DFT results

- scheelite-type BaMoO4 [I41/a], +1.5% biaxial strain in the (001) plane: TPSSh theoretical lowest direct bandgap 5.072 eV [measured: unstrained BaMoO4 (scheelite, I41/a): optical gap = 4.5 eV (powder, ball-milled 5 h at 500 rpm, crystallite size 24 nm, UV-Vis absorption)]
- Al₅N₂P₃ [R3m, #160]: HSE06 theoretical lowest direct bandgap 0.748 eV
- KRbI₂O₆ [Pm, #6]: DD-RSH-CAM theoretical lowest direct bandgap 4.503 eV
- NaAgAl2S2Te2 [C2]: DD-RSH-CAM theoretical lowest direct bandgap 3.229 eV